DFT results

Compound & System & Theory & Remark & Reaction energy per added molecule (on going from 2.56 to 3.41 per nm², negative if favourable) [eV] \\
\hline
clean alpha-Al$_2$O$_3$ (0001) & ordered monolayer of the carboxylic acid C7HF5O2 (R-COOH → RCOO* + H*, R = pentafluorophenyl, H* on a surface anion) & optB88-vdW on rev-vdW-DF2 geometries & not checked against measurements; a small difference, which magnifies errors & -3.5 \\